orthorhombic ordered Ta0.5Nb0.5Au2 (Cmmm) by AM05 => density of states N(E) averaged over approximately EF ± 0.4 eV 0.354 states/eV per atom
In2Ag2Au2BiSb (Amm2) by PET-OMAD-S (machine-learned potential) => bulk modulus K 77 GPa
Cu4P3Se4 (P-1), S substituting for P (site 2 of 3), 1 in 12 by DFT-LDA => total spin magnetic moment of the cell 1 μB, maximum local spin moment 0.569 μB
monoclinic Al1 In2 N3 (Cm), neutral V_In (site 2 of 4), calculated in a cell of 36 atoms by r²SCAN => calculated highest occupied to lowest unoccupied eigenvalue gap 0.073 eV